compound; space group; system; functional; remark; result
α-Al2O3; #167; complex of a H interstitial defect and a C substitutional on O, charge -1, C1 symmetry, local vibrational mode: the 3rd highest of 4, an asymmetric Al-C-Al stretch; RPBE at r2SCAN's lattice; its lab check passed, but had no case like this; vibrational frequency in the harmonic approximation 1019 cm^-1
gas-phase reaction Al(CH3CH(CH3)O)(CH3)2 + cyclo[OSiH2OSiH2] → Al(OSiH2OSiH2CH3)(CH3CH(CH3)O)(CH3); -; "second reactant: a molecular model of a siloxane ring of two Si; surface modeled: silica"; transition-state theory with Eckart tunneling on ωB97M-V//ωB97X-D3(BJ); "not checked against measurements; overstated, as the saddle lies below the reactants"; "log10 k_HPL at 100 °C (k in cm³/molecule/s) -10.2; log10 k_HPL at 200 °C (k in cm³/molecule/s) -11.4; log10 k_HPL at 300 °C (k in cm³/molecule/s) -12.2; log10 k_HPL at 400 °C (k in cm³/molecule/s) -12.8"
W at the coincidence interface of Ru(0001) with bcc Ta(110); -; one solute atom per 0.76 nm², matched at 6:5 surface cells, rotated by 19.5°, Ta strained by 0.2% and -1.8%; RPBE; "the same calculation in r2SCAN missed its lab check; an idealized interface, with no sites tried inside the Ta; the conductor would break within itself first"; solute-induced change in the work of separation per solute atom in the Rice-Wang model, solute on the Ta side after fracture (negative = embrittling) 2.02 eV
an extra K atom in amorphous La2O3; -; charge +1, Fermi level at mid-gap, mean over cells' lowest sites; DD-PBE0 on r2SCAN geometries; "not checked against measurements; a learned potential made the glass; the glass settled further in some cells"; E_sol vs. isolated K atom -1.88 eV
[Cu(H2O)6]²⁺ + C3H5NO2S²⁻ = [Cu(C3H5NO2S)(H2O)3] + 3 H2O (aqueous); -; ligand, in any protonation state: L-cysteinate; ωB97M-V/SMD//B3LYP-D4 with no outer waters; "this method missed its lab check; the method's mean absolute error on like measurements is 8.1 log units"; "log10 of the complex formation constant at 25 °C 33.7; standard-state reaction Gibbs free energy (25 °C) -192.4 kJ mol⁻¹"
gas-phase dissociative electron attachment e⁻ + GeF4(py) → GeF3(py)⁻ (as loosely held pieces) + F; -; py: pyridine; r2SCAN-D4//ωB97X-D3(BJ); not checked against measurements; minimum energy thermochemically required for the reaction at 0 K 1.94 eV
SiOCH model surface of methylated a-SiO2 (2.8 Si-CH3/nm², 1.4 OH/nm²); -; FC6H4NH2 adsorbed, 10 Pa gas pressure, 1.45 nm² cell; transition-state theory on ωB97M-V//r2SCAN+rVV10; "not checked against measurements; one patch of a glass that a learned potential made; the slab may have a lower form"; common logarithm of the fraction of sites occupied by the intact molecule at equilibrium at 250 °C, disregarding reactions -4.9
free-standing h-BN monolayer with one B vacancy, the 3 atoms bordering it swapped for O, plus one Re adatom; -; -; RPBE on r2SCAN+rVV10 geometries; "the same calculation in r2SCAN+rVV10 missed its lab check; the top is a crossing of two electronic states"; energy change from an adatom on the pristine sheet to the transition state for crossing the sheet 1.97 eV